Simulation summary

Compound; Space group; System; Functional; Remark; Result
amorphous WO3; -; one H2 molecule, at one cell's bottleneck, centred 3.45 Å from the nearest atom of the undisturbed glass, closest contact H to O 3.09 Å; rev-vdW-DF2 on r²SCAN+rVV10 geometries; "not checked against measurements; a learned potential made the glass; its cells are open ones, with large voids; the top is approximate, as no saddle converged"; "activation energy for permeation, from the gas phase to the top of the easiest path through the glass -0.05 eV; overall diffusion barrier along the optimal minimum-energy path (MEP) through the glass, referenced to the lowest-energy site 0.09 eV"
Au(111) (clean surface); -; ordered monolayer of the amine C4H11N (R-NH2 → RNH2*, R = butyl), grafting density 5.49 molecules/nm², 2 per simulation cell; rev-vdW-DF2; "this kind of calculation missed its lab check; without the herringbone reconstruction; not every molecule is bonded to the surface"; monolayer thickness (top atom of the uncoated surface to top atom of the molecules, excluding H) 7.5 angstrom
iodine transfer from SiClI* to the Sc/Si-terminated ScSi(010) surface (c < a < b axis convention) to give SiCl* and I*; -; -; harmonic transition-state theory on r²SCAN+rVV10//rev-vdW-DF2; the same calculation in rev-vdW-DF2 missed its lab check on barriers; "log10 of the forward rate constant in s⁻¹ at 200 °C 9.8; log10 of the forward rate constant in s⁻¹ at 300 °C 10.4; log10 of the forward rate constant in s⁻¹ at 400 °C 10.7"
InGaZnO4:P (R3m, 11.1% substitution on the Zn site, [P] = 1.4×10²¹ cm⁻³); -; crystal with separate Ga and Zn layers, neutral dopants in a periodic supercell, undoped r2SCAN lattice parameters, C_s site symmetry, without SOC; r2SCAN; "not checked against measurements; the host is distorted throughout the cell; another form is close in energy, and other methods may prefer it"; Fermi energy above the conduction band edge for jellium doping of the pure host to the same electron density 1.344 eV
the reaction Hf(NH2)Cp2Cl2* → Hf(NH2)Cp2Cl* + Cl* on Hf/N-terminated HfN(100); -; -; harmonic transition-state theory on optB88-vdW//rev-vdW-DF2; the same calculation in rev-vdW-DF2 missed its lab check on barriers; log10 of the reverse rate coefficient in s⁻¹ per surface site at 300 °C, for unit coverages of the reacting species 1.9
amorphous In-Zn-O with In:Zn = 1:1; -; "Zn atom (with a share of the trapped electrons; neighbours O at 1.93, 2.03 and 2.15 Å; nearest metal In at 2.60 Å; 1.76 Å from the defect) at an O vacancy (charge 0; the missing O was bonded to 1 In and 2 Zn; nearest metals In at 1.2 Å, Zn at 1.8 Å, Zn at 1.8 Å, In at 3.4 Å and Zn at 3.5 Å)"; r2SCAN; "such values missed their lab check; a learned potential made the glass"; "⁶⁷Zn C_Q -20.2 MHz; electric field gradient asymmetry parameter 0.82"
amorphous-phase HfOF2; -; reaction Hf* + 4 F* + SiI4(g) → Hf vacancy + HfF3I(g) + SiFI3(g) at a top Hf atom (originally bonded to 6 F), periodic surface cell, 1.39 nm² in area; RPBE//r²SCAN+rVV10; "r2SCAN+rVV10 missed its lab check on which materials etch; one site of one small amorphous model"; net reaction energy per atom removed 0.63 eV
tetragonal SrTiO3; I4/mcm; Mn on Ti's site, net spin 3 μB at charge 0 and 4 μB at charge -1; DD-r²SCAN; "depends on the cell's size; may include a distortion of the host itself; such values missed their lab check"; PL band width W(0 K) for hole capture by the -1 state 0.56 eV
IrO2; P4_2/mnm; rutile structure, uniaxial tensile stress along [001]; RPBE; "the same calculation in r2SCAN missed its lab check; in r2SCAN an instability sets in before the peak"; ideal tensile strength (first maximum of the true stress) 48.3 GPa
isolated slab with 6 metal-atom layers built from bulk ferroelectric Pca21 Hf0.5Zr0.5O2 in the (100) orientation; -; polarization parallel to c, Hf–Zr alternating plane stacking, 1 by 2 cell, uncovered surfaces, 2 In for Hf with 1 O vacancy per 51 Å² of cell area, dopants mid-slab; r²SCAN+rVV10; "not checked against measurements; the doped film is only metastable"; "average effective coordination number (ECN) of indium atoms 5.55; average nearest-neighbor bond length of In 2.150 angstrom; average net Bader charge per In atom 1.96 e; nearest-neighbor In–In distance 3.65 angstrom; closest In-to-O-vacancy distance 2.16 angstrom; average change in the vectors between bonded atoms far from any dopant 0.13 angstrom"
wurtzite GaN with P on 4.17% of the anion sites; -; stress-free, Ga48P2N46 cell, uniform polarization reversal through the layered hexagonal structure; r²SCAN+rVV10; not checked against measurements; "ferroelectric switching barrier 510.5 meV per formula unit; energy of the switched state relative to the initial state, with the dopant sites unchanged 0.0 meV per formula unit; ½ΔP on switching, c-axis component 131.7 μC/cm2"
gas-phase ligand exchange Ti(CH3)Cl3 + Al(N(CH3)2)3 → Ti(N(CH3)2)Cl3 + Al(N(CH3)2)2(CH3); -; -; ωB97M-V//ωB97X-D3(BJ); -; "Eckart tunnelling factor κ at 100 °C for the highest TS 1; Eckart tunnelling factor κ at 200 °C for the highest TS 1; Eckart tunnelling factor κ at 300 °C for the highest TS 1; Eckart tunnelling factor κ at 400 °C for the highest TS 1"
antipolar orthorhombic Pbca Hf0.5Zr0.5O2 with cation fractions of 3.12% barium and 6.25% tantalum; -; zero pressure, one Zr15Hf14Ta2BaO64 SQS; r²SCAN+rVV10; -; volume per cation 33.58 Å^3
*CHCHNH2 → *CHCHNH + *H on the Co/Si-terminated CoSi2(110) facet; -; -; r²SCAN+rVV10//rev-vdW-DF2; the same calculation in rev-vdW-DF2 missed its lab check; activation energy from the adsorbed reactant 1.09 eV
Rh; Fm-3m; W impurity on the (111) surface, substitutional W in the topmost Rh layer midway between close-packed steps (type B, triangular microfacet), W–W spacing 8.0 Å in the step direction, unreconstructed vicinal (332) with 12.3 Å terraces; PBEsol; converged only to about 0.04 eV; work-function shift Δφ with respect to the clean surface 0.09 eV
As vacancy with 2 added H near the interface of Al2O3 on As-terminated GaAs(001); -; distance from interface 1 0.7 Å, within GaAs, upper (001) face ending in As and adjoining Al2O3; r2SCAN; "one site in one model; the defect moves or rebonds away from this site; includes a wider rearrangement of the stack; not checked against measurements"; "total detachment energy of 2 H to free atoms at unchanged charge state +1 6.15 eV; total detachment energy of 2 H to free atoms at unchanged charge state 0 5.28 eV; energy gained on binding 2 isolated hydrogen atoms, Fermi level at the VBM of GaAs 5.93 eV"
wurtzite GaN; P63mc; Mn on Ga's site next to a vacancy of N, charge 0, spin 5/2, about Cs symmetry, nucleus: Ga with 4 N at 1.92 to 1.96 Å, 3.18 Å from the atom with the most spin, mean of 2 alike; r²SCAN on HSE06 geometries; "the isotropic part lacks core polarization; in a test radical the isotropic part was over 25% off the all-electron value"; "⁶⁹Ga isotropic hyperfine coupling 10.1 MHz; dipolar hyperfine coupling T(⁶⁹Ga) (A∥ = A_iso + 2T) 0.71 MHz"
h-BN; P63/mmc; B on N's site next to N on B's site, at the measured lattice, charge +1, spin 1/2, about Cs symmetry, nucleus: N with 3 B at 1.41 to 1.46 Å, 2.92 Å from the atom with the most spin; r²SCAN on HSE06 geometries; in a test radical the isotropic part was over 25% off the all-electron value; "¹⁴N Fermi contact hyperfine constant 3.86 MHz; dipolar hyperfine coupling T of ¹⁴N (A∥ = A_iso + 2T) 3.30 MHz"
low-density amorphous InGaZnO4 (5.24 g/cm³); -; "O vacancy (charge +1; the missing O was bonded to 1 In, 2 Ga and 1 Zn; nearest metals Ga at 1.8 Å, Ga at 1.9 Å, In at 2.7 Å, Zn at 2.9 Å and Zn at 3.7 Å)"; HSE06; "not checked against measurements; a learned potential made the glass"; ΔE vs. the mean of the q+1 and q−1 charge states (state q never stable if ΔE > 0) 1.93 eV
In-Ga-Zn oxide (amorphous, 5:1:6 metal atomic ratio); -; "O atom (bonded to 4 In; to 3 In without the defect; 3.75 Å from the defect) at interstitial H (charge -1; as a hydroxyl; nearest metals In at 2.6 Å, In at 2.6 Å, In at 2.6 Å, Ga at 2.7 Å and Zn at 2.9 Å)"; HSE06 on r²SCAN geometries; "such values missed their lab check; a learned potential made the glass; it may ionize in a larger cell; metals trap two of the electrons, and in HSE06 such forms are almost never as stable as charge +1; includes a lasting rearrangement of the glass"; ¹⁷O NMR quadrupolar coupling parameter C_Q 2.90 MHz
a-Al2O3-coated a-InGa3Zn2O8; -; "O atom (bonded to 1 H at 0.99 Å, 1 Al at 1.83 Å and 1 Ga at 1.96 Å; bonded to the added H; at the interface) at an O vacancy with added 2 H (charge +4; 0.7 Å into the amorphous InGa3Zn2O8 from the interface) in a stack"; HSE06 ΔSCF; "atoms' shifts narrowly missed their lab check; one small model of the interface; includes a wider rearrangement of the stack; the passivant doesn't stay bonded at the defect"; core-level O 1s binding-energy shift (relative to the mean line inside the atom's own layer without the defect) 2.71 eV
Cu_Si in TiSi(210) (Si/Ti-terminated, site depth 5.0 Å); -; unit-cell axes b < c < a; RPBE on rescaled rev-vdW-DF2 geometries; the same calculation in rev-vdW-DF2 missed its lab check on pure metals; substitutional energy of Cu at the Si site (μ_Cu and μ_Si from the pure solids) 1.28 eV
In-Ga-Zn oxide (amorphous, 1:3:2 metal atomic ratio); -; "Ga atom (bonded to 4 O; 3.66 Å from the defect) at an O vacancy holding one H (charge +1; as H on metal; the missing O was bonded to 1 Ga and 3 Zn; nearest metals Zn at 1.9 Å, Zn at 1.9 Å, Ga at 2.4 Å, Zn at 3.0 Å and Ga at 3.4 Å)"; r2SCAN; "such values missed their lab check; a learned potential made the glass"; "⁷¹Ga C_Q -19.7 MHz; electric field gradient asymmetry parameter 0.83"
step AlH(CH3)2* + CuCl* → AlH(CH3)2Cl* + Cu* on θ-CuAl2(101) terminated by Al/Cu; -; -; rev-vdW-DF2; "this method puts whole depositions too far uphill; a bond is so stretched that an adsorbate may be little more than its pieces"; ΔE of reaction with adsorbates at infinite separation -0.20 eV